Crystal	System	Theory	Remark	Δns in the atomic sphere relative to the same atom without the defect
a-InGaZnO4 obtained at a quenching rate of 3 K ps⁻¹	Ga atom (with a share of the trapped electrons; neighbours O at 1.89, 1.89 and 1.99 Å; nearest metal Zn at 2.50 Å; 1.43 Å from the defect) at an O vacancy holding one H (charge -1; as H on metal; the missing O was bonded to 2 Ga and 1 Zn; nearest metals Zn at 1.4 Å, Ga at 1.4 Å, Ga at 2.0 Å, Zn at 3.4 Å and Zn at 3.7 Å)	r2SCAN	a learned potential made the glass; it may ionize in a larger cell; metals trap two of the electrons, and in HSE06 such forms are almost never as stable as charge +1	0.10